crystal; space group; functional; avg. distance from Si to its 6 NNs [angstrom]
O₈Pb₃Si; No. 71; r2SCAN; 1.849